When HF adsorbed on amorphous SiO2 with 4.1 OH per nm² (coverage 0.69 per nm², intact) is calculated with CCSD(T)-corrected RPA+rSE//r²SCAN+rVV10 (remark: not checked against measurements; one small patch, and a learned potential made the glass; the surface is metastable, as it has a lower form), the adsorption energy (negative if bound) is -0.63 eV. We ran CCSD(T)//ωB97X-D3(BJ) on the gas-phase dissociative ionization e⁻ + Cu(PH3) → Cu⁺ + PH3 + 2 e⁻ (remark: not checked against measurements) and found that its thermochemical threshold at 0 K is 8.22 eV. When a two-atom system of uncharged Cu and La in free space (energies in the center-of-mass system, classical scattering by the repulsive branch of the lowest state identified) is calculated with scalar-relativistic MP2 (remark: not checked against measurements; less sure, as one determinant describes the pair poorly), the diffusion cross-section Q⁽¹⁾ at E = 100 eV is 4.28 Å², the diffusion cross-section Q⁽¹⁾ at E = 300 eV is 2.77 Å², the diffusion cross-section Q⁽¹⁾ at E = 1000 eV is 1.59 Å² and the diffusion cross-section Q⁽¹⁾ at E = 3000 eV is 0.847 Å². We ran optB88-vdW//r²SCAN+rVV10 on tricarbonyl(trimethylenemethane)ruthenium adsorbed on a full inhibitor layer of pyridine (bound by pyridine → C5H4N* + ½ H2; 4.7 per nm²) on pristine Cu(111) (simulation cell cross-section 1.48 nm²) (remark: not checked against measurements) and found that its ΔE_ads for the molecularly adsorbed state (negative = stable) is -0.61 eV. When the gas-phase reaction HfCp2Me2 + H2O → HfCp2Me(OH) + CH4 is calculated with transition-state theory on ωB97M(2)//PBE0-D3(BJ) (remark: not checked against measurements; the barrier from the reactants' complex may be much higher), the log10 of the rate per molecule in s⁻¹ at a co-reactant partial pressure of 100 Pa and 200 °C is -2.9, the log10 of the rate per molecule in s⁻¹ at a co-reactant partial pressure of 100 Pa and 300 °C is -2.1 and the log10 of the rate per molecule in s⁻¹ at a co-reactant partial pressure of 100 Pa and 400 °C is -1.6. When the surface reaction Co(CO)(NO)_ads → Co(NO)_ads + CO_ads over Co(0001) is calculated with harmonic transition-state theory on optB88-vdW//rev-vdW-DF2 (remark: the same calculation in rev-vdW-DF2 missed its lab check on barriers; a ligand is bound by another atom than usual), the 200 °C forward rate constant, log10(k/s⁻¹) is 9.8, the 300 °C forward rate constant, log10(k/s⁻¹) is 10.4, the 400 °C forward rate constant, log10(k/s⁻¹) is 10.9 and the log10 of the reverse reaction rate per site in s⁻¹ at unit coverages and 300 °C is 11.4. When interstitial Mo in HfO2 [P42/nmc] is calculated with DD-RSH-CAM (remark: a lower state may be missing; this method missed its lab check on levels), the PL FWHM (300 K, electron capture, initial charge +3) is 0.67 eV. We ran PBEsol ΔSCF on r²SCAN+rVV10 geometries on a C atom (bonded to 3 H and C; one of 4 alike) of intact adsorbed Hf(NEtMe)4 on bare Ru(0001) (coverage 0.63 per nm²) (remark: not checked against measurements) and found that its core-level C 1s binding-energy shift (relative to C bonded to 3 H and C in gaseous Hf(NEtMe)4, after adding the adsorbate-free surface's work function) is -0.34 eV. When near-interface V_O in a SiO2/Si3N4 stack (at a depth of 2.7 Å in amorphous SiO2 from interface 1, 2-fold coordinated by Si) is calculated with r2SCAN meta-GGA (remark: one site in one model; the same calculation in HSE06 missed its lab check), the ε(+2/+1) − E_VBM, a-Si3N4 is 0.10 eV, the ε(+1/0) − E_VBM, a-Si3N4 is 0.42 eV and the ε(0/-1) − E_VBM, a-Si3N4 is 2.98 eV. We ran transition-state theory on CCSD(T)//PBE0-D3(BJ) on the gas-phase reaction Al(OMe)3 + H2S → Al(OMe)2(SH) + MeOH (remark: not checked against measurements; the saddle lies below the separated products; the reactants first form a complex; the barrier from the reactants' complex may be much higher) and found that its log10 of the rate per molecule in s⁻¹ at a co-reactant partial pressure of 100 Pa and 200 °C is 3.9, its log10 of the rate per molecule in s⁻¹ at a co-reactant partial pressure of 100 Pa and 300 °C is 3.7 and its log10 of the rate per molecule in s⁻¹ at a co-reactant partial pressure of 100 Pa and 400 °C is 3.5. When an O atom (bonded to 2 In and 1 Ga; 1.95 Å from the defect) at interstitial H (charge +1; as a hydroxyl; nearest metals Zn at 2.5 Å, Zn at 2.5 Å, In at 2.7 Å, Zn at 2.7 Å and In at 3.0 Å) in amorphous In-Ga-Zn oxide (In:Ga:Zn = 2:1:3) is calculated with r2SCAN meta-GGA (remark: not checked against measurements; a learned potential made the glass; without the cell's charged background, about 0.2 eV higher per unit of positive charge; with the core hole its sign may differ), the initial-state oxygen 1s core-electron binding energy minus its mean value in the film without defects is 0.40 eV and the initial-state O 1s core-level binding energy shift relative to the same atom in the defect-free structure is -0.08 eV. We ran CCSD(T)//ωB97X-D3(BJ) on gaseous GaO(OH) (name: hydroxooxogallium) (remark: not checked against measurements; spin-contaminated) and found that its VDE of the anion is 2.45 eV. When an orthorhombic (Pca2_1) Hf0.5Zr0.5O2(001) ferroelectric capacitor with W(110) electrodes at zero bias (8 cation planes thick, ordered alloy, bcc W strained to fit the film, abrupt single-domain model, polarization counted from cubic fluorite, with 1/6 O removed for each outermost cation at its top interface, polarized away from the top interface) is calculated with r²SCAN+rVV10 (remark: not checked against measurements), the out-of-plane electric field E_z inside the film (negative if antiparallel to P) is 1.9 MV/cm. When Pca2₁ ZrO2 with 6.25% Y on cation sites, compensated by vacancies on 1.56% of O sites (ε = 0% (biaxial), (111) film, Zr30Y2O63 SQS supercell, uniform P reversal, spacer and polar layers trading places) is calculated with DFT-LDA (remark: the same calculation in r2SCAN+rVV10 missed its lab check; real films switch at far lower fields), the forward-switching intrinsic E_c, from the steepest gradient of the energy–polarization path is 8.0 MV/cm and the intrinsic coercive field for backward switching, from the steepest slope of the energy path is 6.3 MV/cm. We ran ωB97M-V/C-PCM//B3LYP-D4 on the aqueous cleavage of the Y-O bond of Y(OH)F(H2O)-OY(OH)2(H2O) (a cluster model of Y2O3) by OH⁻ (3 further explicit waters, etchant at 1 mol/L, hydrolysis) (remark: this method missed its lab check; the change with temperature is unreliable; the metal has fewer neighbors than in many solids, so may react far more easily than its film; the metal may hold too few waters; ωB97M-V's barriers on metals are below measured ones; forms with a further bridge, which can be much lower, were left out) and found that its log10 of the per-bond transition state theory rate in s⁻¹ at 80 °C in 1 M etchant is 3.9. We ran r²SCAN+rVV10 on the reaction HfCl4 → HfCl3* + Cl* at a full inhibitor layer of 1,2-ethanedithiol (bound by ethanedithiol → C2H4* + 2 S* + H2; 2.0 per nm²) on bare W(110) (1.48 nm² cell) (remark: an unconfirmed saddle; the inhibitors move aside, over an unknown barrier) and found that its d(Hf–Cl) of the reacting pair at the TS is 3.21 Å and its d(Cl–W) of the reacting pair at the TS is 2.48 Å. We ran LAK on r²SCAN geometries on a Zn atom (bonded to 4 O; 3.51 Å from the defect) at an O vacancy holding two H (charge 0; as two H on metals; the missing O was bonded to 2 In and 1 Ga; nearest metals Ga at 1.8 Å, In at 2.3 Å, Zn at 2.8 Å, In at 2.9 Å and Zn at 3.5 Å) in non-crystalline InGaZnO4 formed by cooling at 270 kelvin per picosecond (remark: such values missed their lab check; a learned potential made the glass; includes a lasting rearrangement of the glass) and found that its QCC C_Q for Zn-67 is 38.9 MHz. We ran HSE06-D3(BJ)//r²SCAN+rVV10 on the reaction SiH4(g) → SiH3* + H* (dissociative adsorption; SiH3 goes to the Ge atom and H to the Si atom) at the two atoms of one dimer (bare Si and bare Ge) on clean Si0.75Ge0.25(001)-(2×1) strained to Si (−1.0%) (periodic surface cell, 2.36 nm²) (remark: not checked against measurements; one random arrangement of the alloy) and found that its adsorption energy before reaction (negative if bound) is -0.57 eV and its reaction energy from separated reactants to product is -1.96 eV. We ran PBE0-D3(BJ)//ωB97X-D3(BJ) on the electron-attachment-induced cleavage of vapor-phase TiF3(NH3) into neutral TiF2(NH3) and the atomic fluorine anion (remark: not checked against measurements) and found that its thermochemical threshold at 0 K is 2.74 eV. When gaseous RuO2F⁻ (singlet, anion of: fluorodioxoruthenium) is calculated with ωB97X-D3(BJ), the zero-point energy is 0.188 eV. When the gas-phase dissociative ionization e⁻ + 1-C4F8 → CF2CFCF2 + CF3⁺ + 2 e⁻ (parent molecule: octafluoro-1-butene) is calculated with PBE0-D3(BJ)//ωB97X-D3(BJ), the thermochemical threshold at 0 K is 12.45 eV. We ran ωB97M-V//ωB97X-D3(BJ) on the gas-phase dissociation SiMe2(NiPr2)⁺ → SiMe(NiPr2)⁺ + CH3 (remark: not checked against measurements) and found that its dissociation energy at 0 K is 4.13 eV. We ran harmonic transition-state theory on r²SCAN+rVV10//rev-vdW-DF2 on the reaction CH* → C* + H* on Hf/N-terminated HfN(100) (remark: the same calculation in rev-vdW-DF2 missed its lab check on barriers; the program warned about an electronic state) and found that its 200 °C forward rate constant, log10(k/s⁻¹) is 1.7, its 300 °C forward rate constant, log10(k/s⁻¹) is 3.8, its 400 °C forward rate constant, log10(k/s⁻¹) is 5.3 and its log10 of the reverse reaction rate per site in s⁻¹ at unit coverages and 300 °C is 2.0. We ran DFT-LDA on Sr-doped m-Hf0.75Zr0.25O2 (P21/c), 3.12 cat% Sr, with 1.56% compensating O vacancies (σ = 0, single SQS configuration, Hf23Zr8SrO63) (remark: not checked against measurements) and found that its ε_∞ (mean) is 5.01.